{"compound": "botallackite (ClCu2H3O3)", "method": "r2SCAN+rVV10", "C44 [GPa]": 31.6, "C55 [GPa]": 15.8, "C66 [GPa]": 20.3, "C15 [GPa]": -3.1, "C25 [GPa]": -0.8, "C35 [GPa]": -2.1}
{"compound": "Ge4La2Pd3Rh", "space_group": "P-4m2, no. 115", "method": "r2SCAN", "C11 [GPa]": 178, "C12 [GPa]": 71.9, "C13 [GPa]": 109, "C33 [GPa]": 160, "C44 [GPa]": 53.8, "C66 [GPa]": 9.9}
{"compound": "Au2Ga2HfSc", "space_group": "P-6m2, no. 187", "method": "r2SCAN", "C11 [GPa]": 234, "C12 [GPa]": 105, "C13 [GPa]": 90.0, "C33 [GPa]": 142, "C44 [GPa]": 60.9}
{"compound": "Ta6Mo", "space_group": "R-3m", "method": "r2SCAN", "C11 [GPa]": 303, "C12 [GPa]": 160, "C13 [GPa]": 168, "C33 [GPa]": 298, "C44 [GPa]": 65.6, "C14 [GPa]": -1.7}
{"compound": "CoFe3O24P6Sb2", "space_group": "R3, no. 146", "method": "r2SCAN+U", "C15 [GPa]": -1.7}
{"compound": "BaAg2BiP", "space_group": "P4/nmm", "method": "r2SCAN+rVV10", "C11 [GPa]": 89.8, "C12 [GPa]": 52.6, "C13 [GPa]": 47.4, "C33 [GPa]": 93.0, "C44 [GPa]": 30.4, "C66 [GPa]": 30.0}
{"compound": "C4H11AuBIN2", "space_group": "P-1, no. 2", "method": "r2SCAN+rVV10", "C11 [GPa]": 23.5, "C12 [GPa]": 6.2, "C13 [GPa]": 8.7, "C22 [GPa]": 28.8, "C23 [GPa]": 10.7, "C33 [GPa]": 20.3}
{"compound": "AuBa2CuO4", "space_group": "P4/mmm, no. 123", "method": "r2SCAN", "C11 [GPa]": 153, "C12 [GPa]": 51.4, "C13 [GPa]": 44.9, "C33 [GPa]": 105, "C44 [GPa]": 19.9, "C66 [GPa]": 48.5}